Simulation summary

compound & system & theory & Ru–C distance in the transition state, breaking bond [angstrom] & ν‡ (magnitude of the imaginary frequency, fixed slab) [cm⁻¹] & Bader charge on the adsorbate in the transition state (net) [e] & zero-point energy correction to the forward activation energy [eV] \\
\hline
reaction Ru(chd)(CO)3* → Ru(chd)(CO)2* + CO* on Ru/Si-terminated CsCl-type RuSi(110) & chd: 1,3-cyclohexadiene & rev-vdW-DF2 & 3.21 & 154 & -0.47 & -0.04 \\